tetragonal EuCo4P3 in P4/mmm / HSE / magnetic moment: 0.86 Bohr magnetons per atom
orthorhombic FeCo3Pd in Imm2 / GGA-PBEsol / magnetic moment: 1.58 Bohr magnetons per atom
tetragonal TiCoNi2 in P4/mmm / WC / magnetic moment: 0.18 Bohr magnetons per atom
rhombohedral V3Mn4Si in R-3m, uniaxial strain ∥ [1-100]: -2% / GGA-PBEsol / magnetic moment: 0.11 Bohr magnetons per atom
cubic VNi in Pm-3m / r²SCAN+rVV10 / magnetic moment: 1.21 Bohr magnetons per atom
NpO2 in Fm-3m / rVV10+U / magnetic moment: 1.00 Bohr magnetons per atom
tetragonal Mn3FeAl4 in P4/mmm, uniaxial strain ∥ [001]: -4.5% / GGA-PBEsol / magnetic moment: 0.77 Bohr magnetons per atom
KNiRhCl6 in P312 / GGA-PBEsol / magnetic moment: 0.22 Bohr magnetons per atom